We ran r²SCAN on the recoil ejection of C from the surface of bare diamond(100), with symmetric dimers (2×1) (kick along the outward normal to the C atom, which has 3 C-C bonds to the surface and is outermost, 1.01 nm² cell at 0 K) and found that its mean length of the C-C bonds anchoring it to the surface, before the kick is 1.47 Å.